First-principles data

When bilayer Td-MoTe2 is calculated with r2SCAN+rVV10, the out-of-plane interlayer force constant per unit area is 44.2 GPa/nm, the interlayer shear stiffness is 15.6 GPa/nm and the vertical gap between the layers' outermost atomic centres is 3.04 angstrom.